Computed values

crystal, symmetry, system, theory, remark, result, experiment
ZrMoRu, "I4mm, No. 107", -, r2SCAN+SOC, -, density of states within about 0.2 eV of the Fermi level 0.852 states/eV per atom; mean Fermi velocity 3.431 10⁵ m/s, -
Co3Al2Ge, Cmmm, on the lattice of Co3Ga2Ge, GGA-PBEsol, -, lowest optical phonon at the zone centre (negative if imaginary) 129.7 cm⁻¹, -
Ti2CuSn, "P4/mmm, No. 123", -, HSE, -, density of states within about 0.2 eV of the Fermi level 0.740 states/eV per atom; mean Fermi velocity 3.496 10⁵ m/s, -
Ga2Se2S, Cm, -, r²SCAN, doubtful, hole mass (harmonic mean over directions) 0.848 m_e, -
Be2Al2Si2P5N, "P1, No. 1", -, GGA-PBEsol, -, calculated band gap 0.86 eV, -
weberite-type La3TaO7, -, "-3% strain along the [010] axis, no transverse cell relaxation", r²SCAN, -, lowest optical phonon at the zone centre (negative if imaginary) 58.02 cm⁻¹; mean electronic relative permittivity 4.528; long-wavelength refractive index (mean over directions) 2.128, -
YW2B6, P6/mmm, -, MACE-MPA-0 (machine-learned potential), -, energy of formation -0.33 eV per atom, -
Cs4AuCuAs2, "C2/m, No. 12", uniaxial [100] strain of -1.5%, r2SCAN+rVV10, -, volume 34.3 Å³ per atom, -
MgZn4Se3Te2, R3m, +1% biaxial strain in the (0001) plane, GGA-PBEsol, without LO-TO splitting, top optical phonon 305 cm⁻¹, -
GaAs, "P42/mnm, No. 136", "biaxial ε∥ = +1.2%, (001) plane", GGA-PBEsol, -, calculated band gap 0.35 eV, unstrained GaAs (phase not stated): band gap = 1.42 eV (crystalline material)
brownmillerite Sr2In2O5, Ima2, -0.8% uniaxial strain along [100], r²SCAN, -, static permittivity 12.7, -
Ni5Al3, Cmmm, -, r²SCAN, -, energy of formation -0.57 eV per atom, -
Zr3FeRh2, "P4/mmm, No. 123", -, HSE03, doubtful, lowest optical phonon at the zone centre (negative if imaginary) 37.31 cm⁻¹, -
K2AcSbS4, "P2/m, No. 10", -, mBEEF, -, energy of formation -1.44 eV per atom, -
Mo3Au2, I4/mmm, -, LDA, doubtful: it includes the strain energy of another functional's geometry, energy of formation 0.18 eV per atom, -
SrPt3Ga2, "P6/mmm, No. 191", -, LDA, -, density of states within about 0.2 eV of the Fermi level 0.247 states/eV per atom, -